Within r2SCAN, Sr2Ru2NiIrAs4 (C222) (-3.6% biaxial strain in the (010) plane, other dimensions held) is found to have a density of states within about 0.2 eV of the Fermi level of 0.436 states/eV per atom, an energy relative to the unstrained cell of 41.33 meV/atom and a mean in-plane stress, positive in tension of -10.33 GPa. Within HSE12, hcp Ni (P63/mmc) (+4.5% shear strain between [1-100] and [11-20]) is found to have a computed band gap of 0.00 eV. Measurements on unstrained Ni (phase not stated) find a band gap of 0 eV (a metal, no gap). Within HSE06, ordered Mg0.5Cd0.5S (Pmmn) (remark: doubtful: it includes the strain energy of another functional's geometry) is found to have a formation energy of -1.07 eV/atom. LaHBr2 (P6_3/mmc) was studied in r2SCAN+D3(BJ), where its lowest optical phonon at the zone centre (negative if imaginary) equals 18.08 cm⁻¹. Within PBEsol, SrPt2Al9 (P6/mmm) is found to have a bulk modulus of 87 GPa. ordered AlAs0.5Sb0.5 (R3m) was studied in LAK, where its volume equals 27.1 Å³/atom. Within LDA, NiMn (R-3m) is found to have a density of states within about 0.2 eV of the Fermi level of 1.625 states/eV per atom, a mean Fermi velocity of 2.305 10⁵ m/s and a largest spin moment on one atom of 0.000 μB. Within DD-PBE0, CaLi2SiSTe3 (Cm) is found to have a computed smallest direct gap of 1.937 eV. Within r2SCAN, BeCdSn2SbAs3 (Cm) is found to have a mean distance from As to its nearest neighbour of 2.274 Å and a mean distance from Sb to its nearest neighbour of 2.450 Å. Within HSE06, NbPtAl2 (P4/mmm) (+0.75% uniaxial strain along [001]) is found to have a volume of 15.5 Å³/atom. MoNi2Cu (P4/mmm) was studied in r2SCAN, where its formation energy equals 0.03 eV/atom. L12 TiCo3 (Pm-3m) (-0.75% biaxial strain in the (001) plane) was studied in r2SCAN (remark: doubtful), where its computed band gap equals 0.00 eV. Within r2SCAN, Cd6TeS4Se (Cm) is found to have a hole mass (harmonic mean over directions) of 0.371 m_e, a highest zone-centre vibration of the computed cell of 283.4 cm⁻¹ and an energy of mixing from Cd6S5Se and Cd6Te5Se in the P31m structure of 9.016 meV/atom. Within rigid-ion Morse (force field), ordered Mg2Si0.5Ge0.5O4 (I-4) is found to have a shear modulus (Hill average) of 33.19 GPa, a Young's modulus (Hill average) of 90.68 GPa, a highest zone-centre vibration of the computed cell of 888.0 cm⁻¹, an energy of mixing from Mg2SiO4 and Mg2GeO4 in the I-42d structure of 4.611 meV/atom and a Poisson's ratio (Hill average) of 0.366. Within r2SCAN, IrPt4 (I4/m) (+2% uniaxial strain along [110]) is found to have a lowest optical phonon at the zone centre (negative if imaginary) of 88.41 cm⁻¹. ordered In0.25Ga0.75P0.25Sb0.75 (P3m1) (-3% uniaxial strain along [1-100], other dimensions held) was studied in mBEEF, where its density of states within about 0.2 eV of the Fermi level equals 0.066 states/eV per atom. Within HSEsol, SnBi3 (Pmm2) is found to have a volume of 31.2 Å³/atom. RbSnP (R3m) was studied in HSE06 (remark: doubtful), where its mean electron effective mass equals 0.14 m_e. CsAuClF2 (C2/m) was studied in HSE06, where its computed band gap equals 2.76 eV. Within r2SCAN+rVV10, SnB2TiO6 (R-3) (+0.8% biaxial strain in the (11-20) plane) is found to have a computed band gap of 2.15 eV. HfRhAu2 (P4/mmm) was studied in optB88-vdW, where its lowest optical phonon at the zone centre (negative if imaginary) equals 72.28 cm⁻¹. Sr3STe2 (P-3m1) was studied in r2SCAN, where its hole mass (harmonic mean over directions) equals 0.441 m_e. Ti6Al3C2N (Cm) (-1.2% biaxial strain in the (010) plane) was studied in MACE-MPA-0 (machine-learned potential) (remark: without LO-TO splitting), where its highest zone-center phonon frequency equals 653 cm-1. InGa2B2Sb5 (R3m) was studied in r2SCAN, where its volume equals 25.6 Å³/atom.